DFT results

Within rev-vdW-DF2//r²SCAN+rVV10, a neutral N atom on As's site in clean AlAs (110) (1.36 nm² surface cell) (remark: r2SCAN+rVV10 missed its lab check) is found to have a surface segregation energy referenced to layer 6, negative if favored of -0.35 eV, an E(layer 2) − E(layer 6) of -0.34 eV, a total-energy difference E_3rd layer − E_6th layer of 0.10 eV and a segregation energy from layer 6 to layer 4, negative if favorable of -0.05 eV.

Within LAK with a full core hole on r²SCAN geometries, an O atom (neighbours In at 2.13 Å (which has 5 O), In at 2.14 Å (5 O), In at 2.29 Å (5 O), In at 2.29 Å (5 O); 2.79 Å from the defect) at an O vacancy (charge +2; the missing O was bonded to 3 In and 1 Zn; nearest metals In at 2.0 Å, Zn at 2.2 Å, In at 2.2 Å, In at 2.9 Å and Zn at 3.1 Å) in amorphous 10:1:1 indium-gallium-zinc oxide (broadened by 1 eV, energy scale aligned to the experimental peak of ZnO) (remark: such values missed their lab check; a learned potential made the glass; includes a lasting rearrangement of the glass) is found to have an oxygen K-edge XAS onset (0.25 Mb cross-section threshold) of 531.65 eV, a centre of gravity of the oxygen K-edge X-ray absorption spectrum over 528–548 eV of 538.11 eV, an O K-edge NEXAFS peak position (1st of 3) of 533.2 eV, an O K-edge absorption peak energy (2nd of 3 peaks) of 535.9 eV and an O K-edge photoabsorption peak location (no. 3 of 3) of 540.9 eV.

Within ωB97X-D3(BJ), WCl4I2 + HI → WCl3I3 + HCl (gas-phase protonolysis) is found to have an internuclear separation of the reacting W–Cl bond in the first reactant of 2.28 Å, a W-Cl Mayer BO (reacting bond, reactant 1) of 1.16, a net charge on the W atom in reactant 1 by Hirshfeld partitioning of 0.48 e, a H–I interatomic distance for the bond undergoing reaction in the second reactant of 1.61 Å and a BO_Mayer(H–I) of the reacting bond in reactant 2 of 0.99.

A pair made of a vanadium interstitial and a substitutional Au dopant in Si (net magnetization 2 μB (q = 0), 3 μB (q = -1)) was studied in DD-r²SCAN (remark: such values missed their lab check), where its vertical optical emission energy, conduction band to defect, charge 0 before capture equals 0.32 eV, its vertical optical ionization energy, electron to the conduction band, initial charge state -1 equals 0.49 eV, its vertical emission energy for radiative capture of a hole by the defect in charge state -1 equals 0.66 eV and its vertical excitation energy from the VBM to the defect level, initial charge state 0 equals 0.82 eV.

Within LAK on r²SCAN geometries, a Ga atom (bonded to 4 O; 2.39 Å from the defect) at interstitial H (charge -1; as a hydroxyl; nearest metals Ga at 2.4 Å, Ga at 2.5 Å, Zn at 2.8 Å, Ga at 2.8 Å and Zn at 3.3 Å) in a-GaZnO (Ga:Zn = 1:2) (remark: such values missed their lab check; a learned potential made the glass; it may ionize in a larger cell; metals trap two of the electrons, and in HSE06 such forms are almost never as stable as charge +1; includes a lasting rearrangement of the glass) is found to have a ⁷¹Ga C_Q of -12.6 MHz.

Within r2SCAN, an O vacancy with added 2 H near the interface of SiO2 on the polar faces of 4H-SiC (model 3) (0.8 Å into a-SiO2 from interface 1, SiO2/4H-SiC(0001) (Si face)) (remark: one site in one model; a metastable level in HSE06; the same calculation in HSE06 missed its lab check) is found to have a trap energy ET − EV for the +2/+1 transition, with EV of 4H-SiC of 0.93 eV.

Within HSE06, the (S_O + C_O) complex in m-HfO2 (charge +1, spin 1/2, on the O site with 3 Hf at a mean 2.08 Å and the O site with 3 Hf at a mean 2.08 Å, about C1 symmetry, nucleus: O with 3 Hf at 2.04 to 2.27 Å, 2.71 Å from the atom with the most spin) is found to have a principal component of A(¹⁷O) with the smallest absolute value of -1.81 MHz, a principal component of A(¹⁷O) with the second-largest magnitude of -1.95 MHz, a principal component of A(¹⁷O) with the largest absolute value of -17.6 MHz and a core spin-polarisation contribution to A_iso(¹⁷O) of 4.10 MHz.

Within RPBE on r²SCAN geometries, migration of the Sb interstitial in WN (tungsten nitride) (Pm-3m) (remark: not checked against measurements) is found to have a migration barrier in all three dimensions of 4.34 eV, a highest saddle-point energy along the Sb diffusion path relative to bulk Sb of 10.00 eV, an energy of the true interstitial relative to the lowest-energy configuration, in which it occupies a host site of 0.61 eV and an activation energy for migration as a true interstitial, with no stop on a host atom's site of 3.73 eV.

Within LAK ΔSCF on r²SCAN geometries, a Si atom (bonded to 2 O at 1.66 to 1.75 Å, 1 N at 1.90 Å and 1 Ti at 2.57 Å; 3.4 Å from the defect's centre; 2.0 Å into the amorphous SiO2 from the electrode's outer plane) at F on O's site (2.0 Å into the amorphous SiO2 from the electrode's outer plane) in a stack of TiN(001)/a-SiO2/TiN(001) MIM structure with 1.7 added oxygen atoms per nm² (remark: atoms' shifts narrowly missed their lab check; one small model of the interface; the frozen core made Si's shifts 12% too large in test molecules) is found to have a Si 2p CLS vs. the same atom with the defect absent of -1.76 eV.

The recoil ejection of W from the surface of (110)-oriented tungsten with 21.2 × 10¹⁴ hydrogen atoms/cm² added to its bare surface (θ = 0° kick along the outward normal to W, anchored by 10 W-W and 4 W-H bonds, 1.21 Å below the highest atom, 0.85 nm² cell, 0 K) was studied in r2SCAN (remark: this method missed its lab check on differences between elements' cohesive energies; the free atom's calculated spin isn't the real one's), where its vertical dissociation energy for removing a neutral tungsten atom at fixed geometry equals 11.85 eV.

The etch step (*O)3Si(SH) + HF(g) → (*O)2SiF(SH) + *OH (HF breaking the Si-O back bond) on α-cristobalite SiO2(101) at a single-silanol coverage of 4.9 groups/nm² (1.63 nm² surface cell) was studied in RPBE//r²SCAN+rVV10 (remark: r2SCAN+rVV10 missed its lab check on barriers), where its backward barrier equals 0.01 eV.

The reaction H2O(g) → OH* + H* (dissociative adsorption) at two atoms of one trimer (bare As and bare As) on clean GaAs(111)B-2×2 (1.66 nm² cell) was studied in r²SCAN+rVV10 (remark: not checked against measurements; other bonds change too), where its reaction energy with the separated reactants as the zero of energy, to the product equals 1.81 eV.